DFT results

| Crystal | Symmetry | System | Method | Closest H-B contact [Å] | Distance from H to the nearest occupied ideal B lattice site [Å] | Distance from H to the nearest Zr vacancy [Å] |
|---|---|---|---|---|---|---|
| ZrB2 | P6/mmm | H trapped at a vacancy of Zr, H next to 1 B | r2SCAN | 1.32 | 1.37 | 1.5 |